crystal & system & method & remark & result \\
\hline
amorphous InGaZnO4 (cooled at 3 K/ps) & Ga atom (bonded to 4 O at 1.82 to 1.88 Å) (the lower in coupling of 2 such), defect-free, quenched sample 8 & LAK on r²SCAN geometries & such values missed their lab check; a learned potential made the glass & ⁷¹Ga quadrupolar coupling constant C_Q -15.2 MHz \\
glassy Ga$_{2}$O$_{3}$ & Ga atom (bonded to 5 O; 3.56 Å from the defect) at interstitial H (charge -1; as a hydroxyl; nearest metals Ga at 2.4 Å, Ga at 2.7 Å, Ga at 3.6 Å, Ga at 3.7 Å and Ga at 3.7 Å) & LAK on r²SCAN geometries & such values missed their lab check; a learned potential made the glass; metals trap two of the electrons, and in HSE06 such forms are almost never as stable as charge +1 & ⁷¹Ga quadrupolar coupling constant C_Q -9.6 MHz \\
amorphous indium-gallium oxide (3:1 In:Ga) & Ga atom (with a share of the trapped electrons; neighbours O at 1.94 and 1.94 Å; H at 1.76 Å; nearest metal In at 2.77 Å; 1.76 Å from the defect) at an O vacancy holding one H (charge -1; as H on metal; the missing O was bonded to 3 In and 1 Ga; nearest metals In at 2.1 Å, Ga at 2.2 Å, In at 2.5 Å, In at 2.7 Å and In at 3.7 Å) & HSE06 on r²SCAN geometries & such values missed their lab check; a learned potential made the glass; it may ionize in a larger cell; metals trap two of the electrons, and in HSE06 such forms are almost never as stable as charge +1 & ⁷¹Ga quadrupolar coupling constant C_Q -15.8 MHz; asymmetry parameter of the nuclear quadrupole interaction 0.17 \\
amorphous In-Ga oxide (In:Ga = 1:1) & Ga atom (bonded to 4 O; 3.67 Å from the defect) at an O vacancy (charge 0; the missing O was bonded to 2 In and 1 Ga; nearest metals Ga at 1.7 Å, In at 1.9 Å, In at 2.0 Å, Ga at 3.7 Å and In at 3.7 Å) & r2SCAN & such values missed their lab check; a learned potential made the glass; the structure isn't a minimum in HSE06; the sign means little, as η is near 1 & ⁷¹Ga quadrupolar coupling constant C_Q -4.8 MHz; asymmetry parameter of the nuclear quadrupole interaction 0.98 \\
amorphous Ga-Zn oxide (Ga:Zn = 2:1) & Ga atom (bonded to 4 O at 1.83 to 1.90 Å) (the 2nd highest in coupling of 3 such), defect-free, quenched sample 1 & r²SCAN with semicore states & such values missed their lab check; a learned potential made the glass; the sign means little, as η is near 1 & ⁷¹Ga quadrupolar coupling constant C_Q -11.4 MHz \\